Relaxed structures from a DFT study of Mo on Si's site at the Si core of the basal 30° Shockley partial in SiC (P63mc)

They can include metastable forms and reference structures, such as a clean host or a free molecule. Learned potentials proposed many of the starting structures, and made any amorphous part.

The defect in the dipole's cell (C448MoSi447, charge +2), relaxed in r2SCAN:
896
Lattice="19.1785 -20.1684 -0.681 18.2296 20.1684 0.7312 0 0 12.3107" pbc="T T T"
Si 11.868 0.265 0.046
Si 20.807 -2.199 0.131
C 15.393 -0.329 0.086
C 17.273 -17.955 0.195
Si 20.84 -17.331 0.197
C 20.892 -5.354 0.24
Si 19.097 -4.729 0.228
C 19.047 -2.834 0.157
C 24.416 -2.804 0.181
Si 15.487 -2.218 0.192
Si 26.168 -2.129 0.21
C 15.553 -15.433 0.288
C 20.888 -15.441 0.25
Si 19.116 -14.807 0.261
C 19.14 -12.913 0.291
C 24.501 -12.926 0.314
Si 15.585 -12.286 0.326
Si 20.925 -12.29 0.292
C 15.591 -10.404 0.325
C 20.93 -10.398 0.302
Si 17.367 -9.772 0.302
Si 22.71 -9.766 0.323
C 17.36 -7.879 0.283
C 22.703 -7.862 0.315
Si 15.579 -7.26 0.298
Si 20.912 -7.246 0.282
C 15.56 -5.376 0.271
Si 13.779 -4.755 0.311
Si 24.455 -4.705 0.276
C 13.74 -2.862 0.275
Si 10.25 -2.318 0.337
C 13.805 -12.904 0.365
C 10.257 -10.391 0.427
C 26.286 -10.403 0.384
Si 12.036 -9.773 0.376
C 12.033 -7.893 0.356
Si 10.253 -7.284 0.417
Si 26.275 -7.227 0.392
C 10.249 -5.413 0.421
C 26.27 -5.305 0.36
Si 28.069 -9.776 0.451
C 28.064 -7.853 0.476
Si 8.479 -4.784 0.496
C 8.487 -2.906 0.536
C 31.679 -5.347 0.599
Si 29.906 -4.738 0.556
Si 8.668 0.248 0.592
C 3.222 -2.844 0.668
C 30.005 -2.812 0.673
Si 5.002 -2.221 0.651
Si 31.824 -2.174 0.718
C 5.076 -0.327 0.75
C 31.887 -0.289 0.845
Si 3.33 0.313 0.779
Si 35.434 0.327 0.842
C 3.427 2.203 0.875
Si 7.052 2.787 0.939
Si 30.171 0.384 0.969
C 8.848 2.116 0.99
C 30.208 2.253 1.038
Si 33.749 2.853 0.966
C 7.09 4.686 0.996
Si 5.304 5.337 0.965
Si 7.111 7.857 1.04
Si 28.484 2.981 1.147
Si 10.698 5.295 1.122
Si 32.021 5.379 1.072
C 10.69 7.213 1.123
C 28.489 4.825 1.163
Si 26.707 5.425 1.241
C 26.708 7.297 1.232
Si 12.473 7.85 1.206
Si 28.487 7.908 1.172
C 12.465 9.756 1.215
Si 24.927 10.4 1.228
C 24.93 12.28 1.223
C 24.997 2.253 1.315
C 12.497 4.685 1.258
C 23.182 4.753 1.321
Si 16.076 5.349 1.327
Si 21.401 5.375 1.342
C 16.053 7.247 1.283
C 21.384 7.265 1.309
Si 17.829 7.875 1.304
Si 23.153 7.898 1.284
C 17.819 9.766 1.292
C 23.15 9.776 1.266
Si 14.251 10.386 1.262
Si 19.599 10.398 1.292
C 14.254 12.293 1.282
C 19.605 12.292 1.3
Si 12.477 12.912 1.251
Si 17.832 12.913 1.309
Si 23.16 12.909 1.27
C 17.856 14.804 1.341
C 23.176 14.791 1.301
Si 16.091 15.436 1.342
Si 21.414 15.431 1.338
Si 25.055 0.362 1.445
C 14.34 2.19 1.421
C 19.705 2.216 1.426
Si 12.523 2.785 1.354
Si 17.914 2.838 1.426
Si 23.215 2.87 1.371
C 17.865 4.727 1.357
C 16.141 17.334 1.407
Si 17.936 17.965 1.421
C 23.338 -0.299 1.526
Si 19.8 0.322 1.533
C 18.008 19.86 1.498
C 18.056 -0.321 1.573
Si 14.45 0.299 1.599
C 19.934 -17.958 1.722
Si 18.174 -17.325 1.742
C 16.391 -2.846 1.731
C 21.724 -2.824 1.692
Si 18.144 -2.21 1.684
Si 23.484 -2.181 1.69
C 12.662 -0.351 1.694
C 18.216 -15.438 1.795
Si 16.45 -14.801 1.826
Si 21.794 -14.815 1.798
C 21.818 -12.916 1.829
Si 18.252 -12.289 1.835
C 18.258 -10.402 1.839
Si 20.036 -9.769 1.838
C 14.693 -7.881 1.846
C 20.028 -7.872 1.823
Si 18.243 -7.253 1.815
C 18.222 -5.365 1.778
C 23.576 -5.336 1.817
Si 16.436 -4.739 1.791
Si 21.771 -4.721 1.773
C 27.216 -2.719 1.802
Si 12.826 -2.233 1.807
C 16.47 -12.912 1.856
Si 12.924 -12.272 1.915
Si 23.605 -12.296 1.85
C 12.927 -10.398 1.907
C 23.608 -10.397 1.868
Si 14.701 -9.77 1.867
Si 25.39 -9.766 1.914
C 25.384 -7.85 1.92
Si 12.912 -7.265 1.883
Si 23.59 -7.236 1.859
C 12.893 -5.38 1.867
Si 11.113 -4.757 1.943
Si 27.186 -4.665 1.902
Si 9.364 -9.773 1.975
C 9.362 -7.899 1.962
Si 7.59 -7.275 2.022
Si 28.966 -7.237 2.035
C 7.598 -5.401 2.045
C 11.066 -2.832 1.951
C 28.975 -5.317 2.052
Si 5.841 -4.749 2.106
Si 7.667 -2.259 2.118
Si 32.596 -4.726 2.169
C 5.877 -2.856 2.164
C 32.655 -2.826 2.247
Si 2.355 -2.208 2.218
Si 29.048 -2.145 2.192
C 7.828 -0.366 2.196
Si 34.458 -2.198 2.278
C 2.423 -0.313 2.295
Si 0.675 0.321 2.319
Si 6.029 0.287 2.278
C 34.529 -0.304 2.37
Si 32.781 0.341 2.418
Si 27.631 0.551 2.39
C 6.127 2.175 2.445
Si 4.347 2.82 2.431
C 29.272 -0.289 2.472
C 32.85 2.223 2.501
C 4.395 4.714 2.488
Si 9.781 2.727 2.619
Si 31.104 2.876 2.581
C 9.792 4.647 2.625
C 31.126 4.754 2.618
Si 8.001 5.308 2.559
C 8.008 7.222 2.584
C 27.618 2.364 2.703
Si 29.371 5.423 2.696
C 29.376 7.295 2.703
Si 9.792 7.846 2.652
C 9.787 9.757 2.679
Si 11.57 10.387 2.746
Si 25.844 2.925 2.826
C 25.827 4.79 2.798
Si 13.395 5.328 2.799
Si 24.051 5.4 2.845
C 13.376 7.232 2.76
C 18.721 7.255 2.85
C 24.044 7.282 2.821
Si 15.155 7.864 2.81
Si 20.493 7.885 2.846
Si 25.817 7.906 2.777
C 15.145 9.76 2.807
C 20.487 9.77 2.83
C 25.816 9.777 2.759
Si 16.928 10.392 2.829
Si 22.263 10.403 2.81
C 11.57 12.301 2.772
C 16.934 12.291 2.843
C 22.269 12.29 2.811
Si 15.159 12.911 2.833
Si 20.499 12.914 2.84
C 11.607 2.136 2.896
C 22.355 2.23 2.928
Si 15.237 2.824 2.949
C 15.191 4.714 2.867
C 20.527 4.736 2.892
Si 18.743 5.362 2.889
C 15.183 14.807 2.864
C 20.519 14.801 2.871
Si 18.756 15.435 2.89
C 18.8 17.33 2.949
C 26.053 -0.25 2.991
Si 22.435 0.338 3.046
C 17.037 2.206 2.974
Si 20.571 2.85 2.951
C 15.402 -0.334 3.13
C 20.695 -0.312 3.091
Si 17.145 0.311 3.087
C 19.046 -2.834 3.237
Si 20.805 -2.199 3.211
C 17.274 -17.955 3.272
Si 20.841 -17.331 3.273
C 20.889 -15.442 3.328
Si 19.116 -14.807 3.339
C 15.561 -5.376 3.345
C 20.891 -5.355 3.319
Si 19.097 -4.73 3.306
C 13.741 -2.867 3.332
C 24.447 -2.789 3.254
Si 15.488 -2.222 3.257
Si 26.226 -2.121 3.277
Si 11.79 0.255 3.295
C 15.554 -15.433 3.365
C 13.806 -12.903 3.443
C 19.14 -12.913 3.369
C 24.499 -12.923 3.391
Si 15.586 -12.285 3.402
Si 20.925 -12.29 3.369
C 15.591 -10.404 3.4
C 20.93 -10.399 3.379
Si 17.367 -9.772 3.379
Si 22.71 -9.767 3.4
C 12.033 -7.893 3.433
C 17.36 -7.88 3.359
C 22.702 -7.864 3.393
Si 15.58 -7.261 3.375
Si 20.912 -7.247 3.36
C 26.281 -5.299 3.43
Si 13.78 -4.758 3.383
Si 24.471 -4.695 3.352
C 10.256 -10.39 3.505
C 26.287 -10.403 3.461
Si 12.036 -9.773 3.452
Si 28.069 -9.774 3.528
Si 10.253 -7.286 3.486
Si 26.281 -7.219 3.466
C 10.248 -5.416 3.492
C 28.065 -7.855 3.553
Si 8.477 -4.79 3.585
Si 29.9 -4.708 3.631
C 8.474 -2.917 3.647
Si 10.229 -2.317 3.598
C 31.675 -5.35 3.676
C 3.223 -2.844 3.74
C 29.946 -2.806 3.706
Si 5.004 -2.221 3.721
Si 31.764 -2.184 3.787
C 5.085 -0.326 3.793
Si 3.334 0.313 3.836
Si 8.595 0.263 3.842
C 31.865 -0.292 3.939
Si 35.435 0.326 3.921
C 3.43 2.203 3.949
Si 30.117 0.362 4.026
Si 7.038 2.803 4.024
Si 33.749 2.853 4.045
Si 5.301 5.342 4.043
C 8.813 2.14 4.086
C 30.207 2.242 4.115
C 7.082 4.696 4.075
Si 7.11 7.857 4.118
C 10.218 -0.507 4.16
Si 28.477 2.934 4.233
C 28.485 4.801 4.244
Si 10.7 5.295 4.196
Si 32.022 5.381 4.151
C 10.691 7.213 4.199
C 12.503 4.689 4.329
Si 26.71 5.42 4.319
C 26.709 7.294 4.309
Si 12.474 7.849 4.283
Si 28.486 7.91 4.251
C 12.465 9.754 4.293
C 23.15 9.776 4.343
Si 14.251 10.386 4.34
Si 24.927 10.401 4.305
C 24.93 12.282 4.3
Si 12.477 12.917 4.327
Si 23.161 12.91 4.346
C 24.996 2.262 4.388
Si 12.537 2.796 4.425
Si 23.218 2.87 4.445
C 17.864 4.725 4.436
C 23.181 4.754 4.398
Si 16.075 5.348 4.405
Si 21.402 5.375 4.419
C 16.052 7.246 4.361
C 21.384 7.265 4.386
Si 17.828 7.875 4.382
Si 23.153 7.899 4.361
C 17.819 9.765 4.37
Si 19.599 10.398 4.37
C 14.254 12.291 4.36
C 19.605 12.292 4.378
Si 17.832 12.913 4.387
C 17.857 14.804 4.419
C 23.176 14.792 4.374
Si 16.091 15.436 4.421
Si 21.414 15.431 4.414
Si 25.1 0.376 4.499
C 14.357 2.192 4.494
C 19.702 2.216 4.505
Si 17.911 2.836 4.504
C 16.143 17.333 4.486
Si 17.936 17.965 4.5
C 23.359 -0.289 4.583
Si 19.789 0.321 4.612
C 18.008 19.859 4.577
C 18.038 -0.32 4.653
Si 14.535 0.298 4.661
C 19.937 -17.959 4.8
Si 18.175 -17.326 4.819
Si 21.775 -4.719 4.848
C 16.379 -2.843 4.809
C 21.729 -2.821 4.765
Si 18.136 -2.209 4.762
Si 23.494 -2.174 4.754
C 12.846 -0.366 4.75
C 18.217 -15.439 4.873
Si 16.45 -14.802 4.904
Si 21.791 -14.811 4.877
C 16.47 -12.911 4.934
C 21.817 -12.913 4.907
Si 18.252 -12.289 4.913
Si 23.605 -12.296 4.929
C 18.257 -10.402 4.917
C 23.608 -10.397 4.946
Si 14.706 -9.776 4.945
Si 20.035 -9.769 4.915
C 14.704 -7.894 4.924
C 20.026 -7.873 4.9
Si 18.241 -7.253 4.893
Si 23.592 -7.235 4.934
C 12.927 -5.419 4.944
C 18.218 -5.365 4.856
C 23.579 -5.336 4.888
Si 16.431 -4.737 4.87
C 27.198 -2.732 4.889
Si 12.872 -2.261 4.88
Si 12.924 -12.272 4.992
C 12.928 -10.397 4.985
Si 25.391 -9.765 4.99
C 9.365 -7.891 5.041
C 25.386 -7.848 4.994
Si 12.929 -7.285 4.961
Si 11.153 -4.838 5.018
Si 27.186 -4.665 4.977
C 11.167 -3.009 5.02
Si 9.366 -9.769 5.053
Si 7.589 -7.277 5.101
Si 28.965 -7.234 5.11
C 7.591 -5.405 5.126
C 28.972 -5.323 5.128
Si 5.831 -4.755 5.184
Si 32.591 -4.727 5.239
C 5.845 -2.869 5.244
Si 7.604 -2.251 5.2
Si 29.017 -2.146 5.223
C 32.642 -2.829 5.312
Si 2.362 -2.208 5.296
Si 34.446 -2.199 5.348
C 7.616 -0.357 5.296
C 2.442 -0.313 5.371
C 34.532 -0.305 5.444
Si 0.684 0.32 5.396
Si 5.931 0.304 5.37
C 29.161 -0.265 5.52
Si 32.786 0.336 5.477
C 6.102 2.189 5.526
Si 4.337 2.832 5.511
C 32.851 2.222 5.577
Si 31.103 2.87 5.646
C 4.389 4.721 5.566
Si 8.003 5.308 5.636
Si 9.8 2.739 5.687
C 9.797 4.654 5.702
C 31.127 4.751 5.694
C 8.008 7.222 5.662
Si 9.793 7.845 5.73
C 27.59 2.371 5.777
Si 29.372 5.424 5.764
C 13.374 7.23 5.839
C 29.377 7.295 5.778
C 9.787 9.756 5.756
C 25.817 9.779 5.836
Si 11.57 10.387 5.823
C 11.569 12.3 5.85
C 10.245 -0.515 5.899
Si 25.833 2.934 5.898
C 15.189 4.714 5.947
C 25.821 4.798 5.877
Si 13.393 5.325 5.88
Si 24.048 5.404 5.922
C 18.722 7.255 5.927
C 24.042 7.284 5.898
Si 15.154 7.863 5.888
Si 20.494 7.885 5.923
Si 25.817 7.907 5.854
C 15.144 9.759 5.884
C 20.487 9.771 5.907
Si 16.928 10.392 5.907
Si 22.264 10.403 5.887
C 16.933 12.29 5.921
C 22.27 12.292 5.889
Si 15.158 12.911 5.909
Si 20.499 12.915 5.917
C 15.182 14.806 5.942
C 20.521 14.802 5.949
C 25.946 -0.283 6.043
C 11.638 2.155 5.955
C 22.358 2.23 6.005
Si 15.234 2.823 6.03
Si 20.573 2.849 6.028
C 20.528 4.736 5.97
Si 18.744 5.361 5.966
Si 18.757 15.435 5.968
C 18.804 17.331 6.027
Si 22.446 0.339 6.109
Si 27.586 0.558 6.136
C 17.034 2.207 6.056
C 15.393 -0.33 6.242
C 20.703 -0.312 6.162
Si 11.868 0.266 6.201
Si 17.141 0.312 6.185
C 17.273 -17.956 6.35
C 19.046 -2.834 6.31
C 24.424 -2.802 6.332
Si 15.487 -2.218 6.348
Si 20.805 -2.199 6.282
Si 26.19 -2.135 6.331
Si 20.84 -17.331 6.352
C 15.553 -15.434 6.443
C 20.888 -15.441 6.406
Si 19.116 -14.807 6.417
C 19.14 -12.913 6.447
Si 20.925 -12.29 6.447
C 17.36 -7.88 6.439
Si 20.912 -7.247 6.436
C 15.56 -5.376 6.426
C 20.892 -5.355 6.393
Si 19.097 -4.73 6.382
Si 24.463 -4.701 6.427
C 13.74 -2.863 6.431
C 13.804 -12.906 6.522
C 24.501 -12.926 6.469
Si 15.585 -12.286 6.482
C 15.591 -10.404 6.481
C 20.93 -10.398 6.457
C 26.286 -10.404 6.538
Si 12.036 -9.773 6.532
Si 17.367 -9.772 6.457
Si 22.71 -9.766 6.477
C 12.033 -7.893 6.512
C 22.702 -7.863 6.469
Si 15.579 -7.26 6.453
Si 26.279 -7.22 6.543
C 26.276 -5.301 6.508
Si 13.779 -4.755 6.466
Si 10.25 -2.318 6.492
C 10.257 -10.392 6.583
Si 28.069 -9.776 6.604
C 28.064 -7.857 6.629
Si 10.253 -7.284 6.573
C 10.249 -5.414 6.577
Si 8.48 -4.784 6.651
Si 29.899 -4.709 6.691
C 8.487 -2.906 6.691
Si 8.669 0.248 6.748
C 31.674 -5.351 6.753
C 3.223 -2.845 6.823
C 29.942 -2.806 6.754
Si 5.002 -2.221 6.807
Si 31.762 -2.189 6.847
C 5.076 -0.327 6.905
Si 3.33 0.313 6.934
C 31.882 -0.297 6.996
Si 35.434 0.325 6.994
C 3.427 2.203 7.03
Si 30.149 0.35 7.061
C 8.848 2.115 7.145
Si 7.052 2.787 7.094
Si 33.748 2.851 7.118
Si 5.304 5.337 7.12
C 30.201 2.24 7.184
C 7.09 4.686 7.151
Si 32.02 5.377 7.227
Si 7.111 7.856 7.195
Si 28.479 2.976 7.296
C 28.49 4.825 7.319
Si 10.698 5.295 7.277
C 10.69 7.213 7.279
Si 28.487 7.907 7.328
C 12.498 4.685 7.413
Si 26.708 5.424 7.395
C 16.053 7.247 7.439
C 26.708 7.297 7.387
Si 12.473 7.85 7.361
Si 23.153 7.899 7.439
C 12.465 9.754 7.371
C 17.819 9.765 7.448
C 23.15 9.776 7.421
Si 14.251 10.386 7.417
Si 19.599 10.399 7.448
Si 24.927 10.4 7.383
C 14.254 12.291 7.438
C 24.93 12.28 7.379
Si 12.476 12.916 7.402
Si 23.161 12.909 7.426
C 24.996 2.253 7.468
Si 12.524 2.786 7.509
Si 23.217 2.869 7.524
C 17.865 4.726 7.513
C 23.182 4.753 7.476
Si 16.076 5.349 7.482
Si 21.401 5.375 7.497
C 21.384 7.265 7.464
Si 17.829 7.875 7.459
C 19.605 12.292 7.456
Si 17.832 12.913 7.464
C 17.856 14.804 7.496
C 23.176 14.791 7.457
Si 16.089 15.436 7.495
Si 21.414 15.431 7.494
Si 25.057 0.36 7.582
C 14.34 2.19 7.577
C 19.705 2.216 7.582
Si 17.915 2.838 7.581
C 16.137 17.333 7.559
Si 17.933 17.965 7.575
C 18.057 -0.322 7.728
C 23.335 -0.298 7.676
Si 19.8 0.322 7.687
C 18.008 19.859 7.653
C 21.717 -2.824 7.843
Si 18.143 -2.21 7.839
Si 23.475 -2.181 7.827
C 12.662 -0.351 7.849
Si 14.45 0.299 7.755
C 19.934 -17.958 7.877
Si 18.174 -17.325 7.896
C 18.222 -5.365 7.933
Si 16.436 -4.739 7.947
Si 21.77 -4.721 7.925
C 16.39 -2.846 7.886
C 18.216 -15.439 7.95
Si 16.45 -14.802 7.981
Si 21.794 -14.815 7.954
C 16.471 -12.913 8.011
C 21.818 -12.916 7.984
Si 18.252 -12.289 7.99
Si 23.605 -12.296 8.005
C 18.258 -10.402 7.995
C 23.608 -10.397 8.023
Si 14.701 -9.77 8.022
Si 20.036 -9.769 7.993
C 14.693 -7.881 8.002
C 20.028 -7.872 7.978
Si 12.912 -7.265 8.038
Si 18.243 -7.253 7.97
Si 23.589 -7.237 8.011
C 12.893 -5.38 8.022
C 23.574 -5.338 7.967
Si 27.18 -4.665 8.048
C 27.195 -2.725 7.962
Si 12.826 -2.233 7.962
Si 12.924 -12.273 8.071
C 12.927 -10.399 8.062
Si 9.364 -9.773 8.13
Si 25.39 -9.767 8.066
C 9.362 -7.899 8.117
C 25.383 -7.85 8.07
Si 11.113 -4.757 8.099
C 11.066 -2.831 8.106
Si 7.59 -7.275 8.178
Si 28.964 -7.241 8.183
C 7.599 -5.401 8.201
C 28.97 -5.322 8.198
Si 29.02 -2.149 8.248
Si 5.841 -4.75 8.261
Si 32.591 -4.729 8.311
C 5.878 -2.856 8.32
Si 7.667 -2.259 8.273
C 32.639 -2.828 8.385
Si 2.355 -2.208 8.373
Si 34.452 -2.198 8.423
C 7.827 -0.366 8.351
Si 6.028 0.287 8.434
C 2.423 -0.313 8.45
C 34.53 -0.305 8.523
Si 0.675 0.321 8.473
Si 32.783 0.338 8.548
Si 27.625 0.554 8.499
C 29.269 -0.3 8.61
C 6.127 2.175 8.601
Si 4.347 2.82 8.586
C 4.395 4.714 8.643
C 32.849 2.22 8.654
Si 31.1 2.862 8.719
Si 8.001 5.308 8.714
C 8.008 7.222 8.739
Si 9.781 2.727 8.775
C 9.791 4.647 8.781
C 31.124 4.744 8.775
Si 29.37 5.42 8.85
Si 9.792 7.845 8.807
C 9.786 9.756 8.834
C 27.618 2.366 8.86
C 13.376 7.232 8.915
C 29.376 7.293 8.86
Si 25.817 7.906 8.932
C 25.816 9.776 8.914
Si 11.57 10.386 8.9
C 11.569 12.3 8.927
Si 25.847 2.923 8.977
C 15.191 4.714 9.022
C 20.527 4.736 9.048
C 25.827 4.79 8.952
Si 13.395 5.328 8.954
Si 18.744 5.361 9.044
Si 24.051 5.4 8.999
C 18.722 7.255 9.005
C 24.043 7.281 8.976
Si 15.155 7.864 8.966
Si 20.493 7.885 9.001
C 15.145 9.76 8.962
C 20.487 9.77 8.985
Si 16.928 10.392 8.984
Si 22.263 10.403 8.965
C 16.933 12.291 8.998
C 22.269 12.29 8.967
Si 15.158 12.911 8.985
Si 20.499 12.914 8.995
C 15.181 14.807 9.019
C 20.519 14.801 9.027
Si 18.755 15.435 9.045
C 26.044 -0.245 9.14
C 11.607 2.137 9.051
C 17.037 2.206 9.129
C 22.356 2.23 9.083
Si 15.237 2.824 9.104
Si 20.572 2.85 9.106
C 18.799 17.33 9.103
C 20.697 -0.312 9.246
Si 17.146 0.311 9.242
Si 22.437 0.338 9.197
C 15.402 -0.334 9.286
C 17.273 -17.955 9.427
Si 20.841 -17.331 9.428
C 19.045 -2.834 9.392
C 24.417 -2.793 9.399
Si 15.488 -2.222 9.412
Si 20.803 -2.199 9.364
Si 26.167 -2.11 9.381
Si 11.791 0.255 9.45
C 15.554 -15.434 9.52
C 20.889 -15.442 9.483
Si 19.116 -14.807 9.494
C 19.14 -12.913 9.524
C 24.499 -12.923 9.547
Si 20.925 -12.29 9.524
C 20.93 -10.399 9.535
Si 17.367 -9.772 9.534
C 17.36 -7.88 9.515
C 22.702 -7.863 9.548
Si 15.58 -7.261 9.531
Si 20.912 -7.247 9.515
C 15.561 -5.376 9.5
C 20.891 -5.354 9.473
Si 13.78 -4.757 9.539
Si 19.097 -4.73 9.461
Si 24.458 -4.698 9.501
C 13.741 -2.867 9.487
C 13.806 -12.905 9.598
Si 15.586 -12.286 9.557
C 15.591 -10.404 9.555
C 26.286 -10.403 9.616
Si 12.036 -9.773 9.607
Si 22.71 -9.767 9.555
C 12.033 -7.893 9.589
Si 10.252 -7.286 9.641
Si 26.275 -7.228 9.618
C 10.248 -5.416 9.647
C 26.269 -5.306 9.577
C 10.256 -10.39 9.661
Si 28.069 -9.776 9.683
C 28.064 -7.854 9.708
Si 8.477 -4.79 9.74
C 31.677 -5.35 9.831
Si 29.9 -4.754 9.755
C 8.475 -2.917 9.802
C 29.968 -2.821 9.798
Si 10.229 -2.316 9.753
C 3.223 -2.844 9.894
Si 5.004 -2.221 9.876
Si 31.812 -2.171 9.936
C 5.085 -0.326 9.948
Si 3.334 0.313 9.991
Si 8.595 0.263 9.997
C 31.88 -0.292 10.089
Si 30.142 0.35 10.126
Si 35.435 0.326 10.073
C 3.43 2.203 10.105
C 8.813 2.14 10.241
Si 7.038 2.802 10.179
Si 33.749 2.853 10.195
C 7.082 4.696 10.231
Si 5.301 5.342 10.198
C 10.218 -0.506 10.315
C 30.203 2.226 10.274
Si 32.021 5.377 10.304
Si 7.11 7.856 10.273
Si 28.474 2.93 10.379
C 28.486 4.797 10.401
Si 10.7 5.295 10.351
C 10.691 7.213 10.355
Si 12.473 7.849 10.438
Si 28.486 7.909 10.406
C 12.465 9.755 10.449
C 24.998 2.262 10.543
C 12.503 4.689 10.484
Si 26.71 5.417 10.473
C 16.052 7.246 10.517
C 21.384 7.265 10.542
C 26.71 7.292 10.465
Si 17.828 7.875 10.537
Si 23.153 7.898 10.516
C 17.819 9.765 10.525
C 23.151 9.776 10.499
Si 14.251 10.385 10.495
Si 19.599 10.398 10.526
Si 24.927 10.401 10.46
C 14.254 12.292 10.516
C 19.605 12.292 10.534
C 24.93 12.281 10.455
Si 12.477 12.909 10.479
Si 17.832 12.913 10.542
Si 23.161 12.91 10.501
C 23.176 14.792 10.53
Si 25.099 0.378 10.647
C 14.357 2.192 10.649
Si 12.536 2.796 10.58
Si 23.217 2.87 10.6
C 17.864 4.725 10.591
C 23.182 4.753 10.554
Si 16.075 5.348 10.56
Si 21.402 5.375 10.574
C 17.856 14.804 10.574
Si 16.09 15.436 10.573
Si 21.414 15.431 10.569
C 16.139 17.333 10.636
C 23.361 -0.29 10.741
C 19.703 2.215 10.66
Si 17.912 2.836 10.659
Si 17.935 17.965 10.652
C 18.008 19.859 10.732
C 18.039 -0.32 10.809
Si 14.535 0.298 10.817
Si 19.79 0.321 10.768
C 21.725 -2.821 10.922
Si 18.136 -2.209 10.918
Si 23.484 -2.173 10.908
C 12.847 -0.366 10.906
C 19.936 -17.959 10.955
Si 18.175 -17.326 10.974
C 18.217 -15.439 11.028
Si 21.791 -14.811 11.032
Si 18.241 -7.253 11.048
C 18.219 -5.364 11.012
C 23.576 -5.336 11.045
Si 16.431 -4.737 11.025
Si 21.772 -4.719 11.004
C 16.38 -2.842 10.965
C 27.089 -2.76 11.009
Si 12.872 -2.26 11.036
Si 16.45 -14.802 11.059
C 16.47 -12.912 11.089
C 21.816 -12.913 11.062
Si 12.924 -12.272 11.147
Si 18.252 -12.289 11.068
Si 23.605 -12.296 11.084
C 12.928 -10.397 11.14
C 18.258 -10.402 11.073
C 23.608 -10.397 11.101
Si 14.706 -9.776 11.1
Si 20.036 -9.769 11.07
Si 25.39 -9.767 11.146
C 14.704 -7.894 11.079
C 20.027 -7.872 11.056
Si 12.929 -7.285 11.116
Si 23.589 -7.236 11.089
C 12.927 -5.419 11.099
Si 27.146 -4.704 11.131
Si 9.366 -9.769 11.208
C 9.365 -7.891 11.196
C 25.384 -7.849 11.151
Si 11.153 -4.837 11.173
C 11.167 -3.008 11.175
Si 7.589 -7.277 11.257
Si 28.961 -7.242 11.266
C 7.591 -5.405 11.281
C 28.965 -5.297 11.281
Si 5.831 -4.755 11.339
Si 32.596 -4.729 11.395
C 5.845 -2.869 11.399
Si 7.604 -2.25 11.355
Mo 28.993 -2.19 11.388
C 32.651 -2.827 11.469
Si 2.362 -2.208 11.45
Si 34.462 -2.197 11.504
C 7.616 -0.357 11.451
C 2.441 -0.313 11.527
Si 5.931 0.304 11.525
C 34.534 -0.304 11.6
Si 0.683 0.32 11.551
Si 32.794 0.345 11.632
C 29.184 -0.256 11.717
C 6.102 2.189 11.681
C 32.853 2.224 11.732
Si 4.336 2.832 11.666
C 4.389 4.721 11.722
Si 9.8 2.74 11.842
Si 31.106 2.87 11.801
C 31.126 4.749 11.849
Si 8.003 5.309 11.791
C 8.008 7.223 11.818
C 27.593 2.365 11.934
C 9.797 4.654 11.857
Si 29.372 5.424 11.919
C 29.377 7.294 11.933
Si 9.793 7.844 11.885
C 9.786 9.756 11.912
C 25.823 4.795 12.032
Si 13.393 5.325 12.035
C 13.374 7.23 11.994
Si 15.155 7.863 12.044
Si 25.817 7.907 12.009
C 15.144 9.76 12.04
C 25.817 9.778 11.991
Si 11.569 10.386 11.979
Si 22.264 10.403 12.042
C 11.567 12.305 12.005
C 22.27 12.292 12.044
C 10.244 -0.515 12.054
C 11.638 2.155 12.11
Si 25.828 2.934 12.053
C 15.189 4.714 12.103
C 20.528 4.736 12.125
Si 18.744 5.361 12.122
Si 24.048 5.403 12.077
C 18.722 7.255 12.083
C 24.043 7.283 12.053
Si 20.494 7.885 12.079
C 20.487 9.771 12.063
Si 16.928 10.392 12.062
C 16.933 12.291 12.076
Si 15.159 12.91 12.064
Si 20.499 12.915 12.073
C 15.183 14.807 12.097
C 20.521 14.802 12.104
Si 18.757 15.436 12.123
C 25.944 -0.284 12.208
C 17.034 2.207 12.211
C 22.359 2.23 12.161
Si 15.234 2.823 12.185
Si 20.573 2.849 12.183
C 18.803 17.331 12.181
C 20.704 -0.312 12.319
Si 17.141 0.312 12.34
Si 22.447 0.339 12.267
Si 27.565 0.569 12.314
